As measured, CoPt (P4/mmm) has a density of 15.5 g/cm³ (permanent magnet grade). Calculations on CoPt (Pnma) with DFT-r2SCAN yield a volumetric mass density of 15.80 g/cm3, an average nearest-neighbor distance of 2.601 Å, an a-axis length of 4.634 Å, a length of lattice vector b of 4.295 Å, a c lattice constant of 5.365 Å and a ⟨d⟩ from the Pt site to its 12 NNs of 2.668 Å.
With rVV10, we obtain for C₂H₇N₃O₂ (P-1) an electron effective mass m* of 3.35 m_e.
With DFT-r2SCAN, we obtain for Ti₂GaN MAX phase (+0.75% strain applied along the [0001] axis) a near-Fermi-level density of states (DOS, window half-width ≈ 0.2 eV) of 0.400 states/eV per atom, a strain energy per atom of 0.572 meV/atom and an applied uniaxial stress (σ > 0 for tension) of 1.891 GPa.
Calculations on Zn₂Sb₂O₇ (C2/m) with r2SCAN50 yield a theoretical Eg (direct) of 6.936 eV.
Calculations on MgCd3Zn2Se6 (Cm) (-0.5% biaxial strain in the (001) plane) with DFT-r2SCAN yield a maximum distance from Mg to its first-shell neighbors of 2.626 Å and a lattice strain Δd/d0 of the (001) planes of 0.569 %.
Calculations on Rh₇Ag (Fm-3m) with DFT-PBEsol yield a ΔEf of 0.16 eV per atom.
Calculations on MgMnSe2 (P-4m2) with LMBJ yield a maximum atom-resolved spin moment of 4.262 μB.
With rev-vdW-DF2, we obtain for CdAg₂C₂O₆ (P-3) a volume of 13.2 A^3/atom.
With DFT-PBEsol, we obtain for MnAlSn (P4/nmm) a volumetric mass density of 6.591 g/cm3, an average nearest-neighbor distance of 2.622 Å, an a-axis length of 4.059 Å, a c lattice constant of 6.136 Å and a ⟨d⟩ from the Sn site to its 9 NNs of 2.800 Å.
Calculations on Zr₃NbMg₂C₂ (P-3m1) (P3m1 ordered phase, 0% dissimilar pairs) with DFT (LDA) yield a near-Fermi-level density of states (DOS, window half-width ≈ 0.4 eV) of 0.721 states/eV per atom.
With HSEsol, we obtain for Mn₂IrRh₂PtAl₂ (P-4m2) (P-4m2 ordered phase, 67% dissimilar pairs) a magnetic moment per atom of 1.18 μB/atom.
Calculations on Cd₂Hg₂Se₃S (Pm) with DFT (LDA) (remark: doubtful: it includes the strain energy of another functional's geometry) yield a ΔEf of -0.38 eV per atom.
With BLYP+D3(BJ), we obtain for Li₄Sr₄Bi₃Sb (I4mm) (remark: doubtful) an electron effective mass m* of 0.50 m_e.
Calculations on SrO₂ (I4/mmm) (+2% strain applied along the [100] axis) with r2SCAN+SOC yield a strain energy per atom of 2.436 meV/atom and an applied uniaxial stress (σ > 0 for tension) of 2.826 GPa.
Calculations on LaCu₄In (Cmmm) with WC yield a near-Fermi-level density of states (DOS, window half-width ≈ 0.2 eV) of 0.528 states/eV per atom.
With DFT-HSE06, we obtain for CaNiF₆ (R-3) (under biaxial strain of +3.6% in the (11-20) plane, other dimensions fixed) a theoretical Eg (direct) of 4.344 eV, a median of the optical transition energies of 6.907 eV, a strain energy per atom of 4.631 meV/atom and an avg. in-plane stress (+ = tension) of 1.961 GPa.